When the reaction CH2NCCH* + O* → CHCNCH* + OH* on Ru(10-11) is calculated with optB88-vdW//rev-vdW-DF2 (remark: not checked against measurements), the reaction energy for separately adsorbed reactants and products is 0.73 eV.
When the loss of one Si atom from adsorbed SiN(CH3)2 to the Mo(111) surface, leaving N(CH3)2* and Si* is calculated with r²SCAN+rVV10//rev-vdW-DF2 (remark: not checked against measurements), the reaction energy for separately adsorbed reactants and products is -0.52 eV.
We ran HSE06-D3(BJ)//r²SCAN+rVV10 on the reaction [C2H3O2]* + RuCp2 → C5H5* + [C2H3O2]Ru(C5H5) (RuCp2 = bis(cyclopentadienyl)ruthenium) at a full inhibitor layer of acetic acid (bound by AcOH + OH* → C2H3O2* + H2O; 3.4 per nm²), less one molecule per cell, on amorphous SiO2 surface with an OH density of 4.1 nm⁻² (1.45 nm² cell) (remark: not checked against measurements; one patch of a glass that a learned potential made; the slab has a lower form) and found that its reaction energy from the separated reactants to the adsorbed products is 1.55 eV and its reaction energy from the separated reactants to the separated products is 2.91 eV.
When the reaction W((CH3)3CN)2(N(CH3)2)2* → W((CH3)3CN)2(N(CH3)2)* + N(CH3)2* on W(110) is calculated with optB88-vdW//rev-vdW-DF2 (remark: this method puts whole depositions too far uphill), the reaction energy for separately adsorbed reactants and products is -0.86 eV.